the reaction H2* → 2 H* on Al/Ni-terminated NiAl(110) precovered with 8.5 O per nm², 0.94 nm² cell | harmonic transition-state theory on RPBE//rev-vdW-DF2 | log10 of the forward rate constant in s⁻¹ at 200 °C 5.8 | log10 of the forward rate constant in s⁻¹ at 300 °C 6.6 | log10 of the forward rate constant in s⁻¹ at 400 °C 7.2 | 300 °C reverse rate constant per site at unit coverages, log10(k/s⁻¹) 12.5 | log10 of the reactive sticking coefficient at 300 °C, neglecting site blocking by the layer -6.5
Co at the Σ7 [-111] symmetric tilt boundary with a (321) boundary plane in bcc W, 0.94 nm² per solute atom | r2SCAN (remark: only its sign was checked against measurements) | Rice-Wang embrittlement energy per solute atom, signed negative for embrittlers and positive for cohesion enhancers, solute at its lowest-energy site on either fracture surface -0.18 eV | change in work of separation per area, solute in the most favourable surface site on either side of the fracture -0.03 J/m^2
BaTiO3 in the perovskite structure with 1 Al and 1 F substituting for Ti and O, respectively, per 8 f.u., most favorable arrangement found, cell and ions relaxed, space group Cm (No. 8), referred to pseudo-cubic axes a ≤ b ≤ c | r2SCAN+rVV10 (remark: not checked against measurements; the cell is polar, so this may be a frozen ferroelectric's response; includes local shifts around the defects) | polarization estimated from nominal ionic charges 19.0 μC cm⁻²
scission of chemisorbed CH2C(C)CH into adsorbed CH2CC and adsorbed CH on CsCl-type RuSi(110) with Ru/Si termination | r2SCAN+rVV10//rev-vdW-DF2 (remark: not checked against measurements) | energy of reaction with all species adsorbed separately 0.29 eV
hexagonal TaN in P-6m2, WC-type, (11-22)[-1-123] shear, other stress components relaxed | r2SCAN | ΔV/V0 at shear strain γ = 1.4% -0.1 % | ΔV/V0 at shear strain γ = 3.5% -0.1 % | ΔV/V0 at shear strain γ = 7% -0.1 % | ΔV/V0 at shear strain γ = 10.5% 0.0 % | ΔV/V0 at shear strain γ = 14% 0.3 % | ΔV/V0 at shear strain γ = 17.5% 0.7 %
polar orthorhombic (Pca21) Hf0.5Zr0.5O2 with Sc on 6.25% of the cation sites and compensating vacancies on 1.56% of the O sites, clamped to the polar phase's (001) plane at +2% biaxial strain, in its own lowest orientation, one quasi-random Hf15Zr15Sc2O63 cell | LDA (remark: not checked against measurements) | theoretical bandgap (counting any defect levels) 3.48 eV
Cl loss from SiCl4* to give SiCl3* and Cl* on Si-terminated C49-TiSi2(021) (a axis shortest, b axis longest) | harmonic transition-state theory on RPBE//rev-vdW-DF2 (remark: DFT didn't follow the whole path) | 300 °C reverse rate constant per site at unit coverages, log10(k/s⁻¹) -1.5 | reactive sticking coefficient at 300 °C (log10) -14.1
amorphous HfO2 with 6.7 OH per nm², reaction O-H* + Ru(EtCp)2 → O-Ru(EtCp)* + EtCpH (Ru(EtCp)2 = bis(ethylcyclopentadienyl)ruthenium) at a full inhibitor layer of butanethiol (bound by BuSH + OH* → C4H9S* + H2O; 3.3 per nm²), 1.19 nm² cell, gas at 10 Pa | transition-state theory on optB88-vdW//r2SCAN+rVV10 (remark: not checked against measurements; from a constrained structure, not a true saddle; one patch of a glass that a learned potential made; with estimated vibrations) | activation energy of the reaction from the adsorbed state, from the local Arrhenius slope at 250 °C 1.62 eV | log10 k_fwd (k_fwd in s⁻¹, adsorbed reactant) at 250 °C -3.1 | log10 of the reverse rate constant in s⁻¹ at 250 °C 8.6 | base-10 logarithm of the reactive sticking coefficient, 250 °C -12.5
cubic InAs in F-43m, intrinsic-type stacking fault on the (111) plane, p = 2×10²⁰ cm⁻³ | HSE06 on r2SCAN geometries (remark: not checked against measurements; the cell has little or no gap) | planar fault energy 26.2 mJ/m²
glassy SiO2, reaction Si-O + H2 → Si-H + H-O of one molecule with one Si-O bond, attack on the Si of an SiO4 unit at one 1.65 Å bond chosen for a low saddle point, leaving O shared by 2 Si with a bridging angle of 157° | r2SCAN+rVV10 (remark: this method missed its lab check on reaction energies; a learned potential made the glass) | reaction Gibbs energy at 25 °C and 1 bar partial pressure of each gas 0.83 eV | reaction Gibbs energy at 400 °C and 1 bar partial pressure of each gas 1.32 eV | reaction Gibbs energy at 900 °C and 1 bar partial pressure of each gas 1.96 eV
fluorinated rutile TiO2(110) with terminal and bridging F coverages of 5.2 and 5.2 nm⁻², surface O atom (bonded to 3 Ti; 3.1 Å below the surface's top heavy atom; one of 6 alike) | HSE06 ΔSCF on r2SCAN+rVV10 geometries (remark: its lab check passed, but had no case like this; one of several forms of this termination; the surface is metastable, as it has a lower form) | O 1s CEBE (vs. vacuum, calibrated to one measured line) 538.03 eV | binding energy offset of the oxygen 1s photoemission peak from the substrate's own peak 0.80 eV
Si0.5Ge0.5(100)-(2×1):H with one H per dimer atom, O atom (in C3H7O; bonded to C, and to Si of the surface) of reacted acetone (turned into C3H7O (with H from the slab, on Si)), adsorption density 0.82 nm⁻² | HSE06 ΔSCF on r2SCAN+rVV10 geometries (remark: not checked against measurements; one random arrangement of the alloy; other products may be lower) | core-level O 1s binding-energy shift (relative to O bonded to C in gaseous acetone) -1.77 eV
formation of [MoF(OH)3(H2O)2] and H2O from [Mo(OH)4(H2O)2] and HF in aqueous solution | r2SCAN-D4/SMD//B3LYP-D4 with 12 explicit outer waters (remark: not checked against measurements, and ωB97M-V/SMD's mean absolute error on binding constants is 1.8 log units) | log10(Keq) at T = 25 °C 2.3
amorphous In-Ga-Zn-O (In:Ga:Zn = 5:1:6), Zn atom (bonded to 5 O; 3.81 Å from the defect) at an O vacancy (charge +2; the missing O was bonded to 4 In; nearest metals In at 1.7 Å, In at 2.1 Å, In at 2.3 Å, In at 2.5 Å and Zn at 3.2 Å) | r2SCAN (remark: such values missed their lab check; a learned potential made the glass; includes a lasting rearrangement of the glass) | C_Q(⁶⁷Zn) -11.5 MHz | asymmetry parameter η of the electric field gradient tensor 0.63
Ti5Si3(0001) slab with one Al atom substituted at the Ti site 3.8 Å below its Si/Ti-terminated surface | rev-vdW-DF2 (remark: not fully relaxed) | vertical position of Al above the clean surface's outermost atoms -3.81 Å | Al off-centering distance 0.04 Å | minimum Al–Ti interatomic distance 2.58 Å | minimum Al–Si interatomic distance 2.62 Å | Bader charge on Al 1.40 e | largest shift in a host atom's position 0.03 Å
gaseous SiH3(SiMe3)⁺, doublet, cation of: (trimethylsilyl)silane | ωB97X-D3(BJ) | Hirshfeld partial charge on the central silicon atom 0.44 e | partial charge (Hirshfeld) per terminal H on the central Si -0.02 e | Hirshfeld charge on the trimethylsilyl ligand 0.61 e | Hirshfeld spin population on the central Si atom 0.45 | unpaired spin population on each terminal H of the central Si from Hirshfeld analysis 0.03 | Hirshfeld spin population on the trimethylsilyl ligand 0.46
bare Ru(0001), reaction Hf(NMe2)4 → C8H23HfN4* + H* (by C-H scission; Hf(NMe2)4 = tetrakis(dimethylamido)hafnium) at a full inhibitor layer of butanal (bound by butanal → C4H7O* + ½ H2; 3.8 per nm²), less one molecule per cell,, 1.57 nm² cell, gas at 10 Pa | transition-state theory on rev-vdW-DF2//r2SCAN+rVV10 (remark: not checked against measurements; assumes that the H is carried off; with estimated vibrations) | log10(r_net / s⁻¹) per site at 150 °C, competing reactions neglected -3.5 | log10(r_net / s⁻¹) per site at 250 °C, competing reactions neglected -4.1 | log10(r_net / s⁻¹) per site at 350 °C, competing reactions neglected -4.5
gaseous GeH3(CF3), name: (trifluoromethyl)germane | binary-encounter-Bethe (BEB) theory on Hartree-Fock orbitals with an ωB97M-V threshold (remark: not checked against measurements) | Maxwell-averaged electron ionisation rate coefficient ⟨σv⟩ at Te = 2 eV 5.9e-17 m³/s | Maxwell-averaged electron ionisation rate coefficient ⟨σv⟩ at Te = 3 eV 7e-16 m³/s | Maxwell-averaged electron ionisation rate coefficient ⟨σv⟩ at Te = 5 eV 6.2e-15 m³/s | Maxwell-averaged electron ionisation rate coefficient ⟨σv⟩ at Te = 10 eV 4.2e-14 m³/s
amorphous Ta2O5 with 4.7 OH per nm², reaction MoCl5 → MoCl4* + Cl* at a full inhibitor layer of butanethiol (bound by BuSH + OH* → C4H9S* + H2O; 3.1 per nm²), 1.27 nm² cell, gas at 10 Pa | transition-state theory on rev-vdW-DF2//r2SCAN+rVV10 (remark: not checked against measurements; an unconfirmed saddle; one patch of a glass that a learned potential made; the slab has a lower form; with estimated vibrations) | log10 k_fwd (k_fwd in s⁻¹, adsorbed reactant) at 400 °C 3.9
the reaction MoO2I* → MoOI* + O* on Si-terminated tetragonal MoSi2(112) | rev-vdW-DF2 (remark: this method puts whole depositions too far uphill; the surface itself rearranges) | energy of reaction with all species adsorbed separately -0.07 eV
Cu, migration of the Cr_Cu–V_Cu pair, path: the lowest for long-range travel | r2SCAN (remark: a rival form or path lies close; the same calculation in PBEsol missed its lab check) | ΔVm (> 0 if the migration barrier rises under compression) 1.7 Å3 | biaxial strain sensitivity of the activation energy for migration, (111) plane, tension positive, signed minimum over orientations -28 meV/% | strain derivative of the migration barrier for biaxial strain in the (111) plane (tensile positive), maximum over orientations -17 meV/% | smallest signed change in migration barrier per unit tensile strain over all orientations, uniaxial stress along [100] -62 meV/% | highest change in migration barrier per unit tensile strain over all orientations, uniaxial stress along [100] 36 meV/%
Si DB with Si_2O backbonding near the interface of HfO2/SiO2/Si(001), 0.5 Å into the Si from interface 4, the lower (001) face of Si against SiO2, total charge +1, reaction: Si-H → bare Si + H on a nearby anion | HSE06 (remark: one path at one site in one model; the products have a lower arrangement; this method missed its lab check) | energy of the final state relative to the neutral passivated site alone and a hole at the valence edge of Si 2.03 eV
amorphous In-Ga oxide (In:Ga = 3:1), O atom (bonded to 3 In; 3.62 Å from the defect) at interstitial H (charge +1; as a hydroxyl; nearest metals In at 2.8 Å, Ga at 2.9 Å, In at 2.9 Å, In at 3.1 Å and In at 3.1 Å) | r2SCAN (remark: such values missed their lab check; a learned potential made the glass; includes a lasting rearrangement of the glass) | ¹⁷O quadrupole coupling constant (C_Q) 4.92 MHz | asymmetry parameter η of the electric field gradient tensor 0.43
HF-aided aqueous reaction of water with the SiO2 model cluster Si(OSiH3)F2-OSiH3 that breaks the Si–O bond, with 3 extra explicit water molecules and 1 M etchant, via an associative route | ωB97M-V/SMD//B3LYP-D4 (remark: this method missed its lab check) | IM3 adduct electronic energy (vs. free reactants) -11.3 kJ mol⁻¹ | E(adduct INT4) − E(separated reactants) -19.8 kJ mol⁻¹ | electronic energy ΔE of transition state 4 (Si–O bond rupture) referenced to the free reactants -11.3 kJ mol⁻¹ | Eel(product complex) − Eel(separated reactants) -28.9 kJ mol⁻¹
isolated neutral B–Ar diatomic system, lowest electronic state obtained, classical binary collision, repulsive part of the potential only, energy in the centre-of-mass frame | scalar-relativistic CCSD(T) (remark: not checked against measurements) | momentum-transfer cross section at 100 eV 2.07 Å² | momentum-transfer cross section at 300 eV 1.02 Å² | momentum-transfer cross section at 1000 eV 0.394 Å² | momentum-transfer cross section at 3000 eV 0.145 Å²
hydrogen interstitial (H_i) in amorphous In2O3, structure 5, 180 atoms per cell | HSE06 + transition-state theory with r2SCAN prefactors (remark: a learned potential made the glass; the activation energy is too high, to judge by measurements) | activation energy of diffusion for the defect in the +1 charge state, 100–400 °C 1.32 eV | log10 of the pre-exponential factor of the diffusion coefficient in cm²/s, q = +1, from 100 to 400 °C -0.9
the gas-phase dissociative electron attachment e⁻ + PH2Br → PH2 + Br⁻ | ωB97M-V//ωB97X-D3(BJ) (remark: not checked against measurements) | thermochemical onset at 0 K -0.52 eV
wet-etch step in which aqueous HF2⁻ breaks the Si-O bond of the SiO2 cluster model Si(OH)F2-OSiH3, with 6 extra explicit water molecules and 1 M etchant, via an associative route | LC-ωPBE-D3(BJ)/SMD//B3LYP-D4 (remark: this method missed its lab check) | free energy of activation ΔG_act (25 °C, max. rise from reactants or any prior minimum, even off-path) 34.6 kJ mol⁻¹ | base-10 logarithm of the per-bond Eyring rate in s⁻¹ at 25 °C and an etchant concentration of 1 mol L⁻¹ 6.7
pristine Mo(110), C atom (in C10H24MoN3; bonded to N and 3 C; one of 2 alike) of reacted Mo(NtBu)2(NMe2)2 (split into C10H24MoN3 (on Mo) and C2H6N (on Mo)), adsorption density 0.65 nm⁻² | r2SCAN+rVV10 (remark: other products may be lower) | C–N bond length 1.50 Å | min. C-C bond distance 1.52 Å | longest C-C bond distance 1.53 Å | vertical distance above the highest heavy atom of the adsorbate-free surface 3.1 Å
Si3N4 on polar Al0.25Ga0.75N surfaces, N atom (bonded to 1 H at 1.04 Å, 2 Si at 1.78 to 1.89 Å and 1 Ga at 2.19 Å; 3.2 Å from the defect's centre; 1.5 Å into the amorphous Si3N4 from the interface at the metal face (0001) of Al0.25Ga0.75N) at interstitial H (charge +1; 1.5 Å into the amorphous Si3N4 from the interface at the metal face (0001) of Al0.25Ga0.75N) in a stack | PBEsol ΔSCF on HSE06 geometries (remark: atoms' shifts narrowly missed their lab check; one small model of the interface) | change in the same atom's N 1s binding energy on introducing the defect 0.33 eV | initial-state term of ΔEB(N 1s) relative to the same atom in the defect-free model 0.34 eV | ΔEB^final(N 1s), screening term only, vs. the same atom without the defect -0.01 eV
a 5-layer stack of WS2 in AbA BcB AbA BaB AbA stacking, sites lettered from the bottom, anions in capitals | r2SCAN+rVV10 (remark: not checked against measurements) | E_CBM at wave vector 0.53 × ΓK w.r.t. the vacuum above the top surface -4.075 eV | fraction of the CBM probability density in layer 1 from the bottom 4 % | fraction of the CBM probability density in layer 2 from the bottom 12 % | fraction of the CBM probability density in layer 3 from the bottom 33 % | fraction of the CBM probability density in layer 4 from the bottom 37 % | fraction of the CBM probability density in layer 5 from the bottom 15 %
amorphous In-Ga-Zn-O (In:Ga:Zn = 4:2:3), O atom (bonded to 2 In and 1 Ga at 1.88 to 2.11 Å), pristine structure from quench run 1 | r2SCAN (remark: such values missed their lab check; a learned potential made the glass) | ¹⁷O quadrupole coupling constant (C_Q) 4.26 MHz | asymmetry parameter η of the electric field gradient tensor 0.43